Computed values

PBEsol gives a single In atom adsorbed at the B step edge (triangular microfacet) of Pt(111) a d(Pt)_min at the bottom of the step of 2.71 Å, a q_Bader at the step foot of 0.71 e and a magnitude of the Hirshfeld-partitioned spin moment at the step foot of 0.00 μ_B.